tetragonal MgVSiO₄ in No. 91
functional: DFT (r2SCAN)
maximum local magnetic moment: 2.07 Bohr magnetons
saturation magnetic polarisation J_s: 0.00 T
FM stabilisation energy against the most favourable competing order: -290 meV per magnetic atom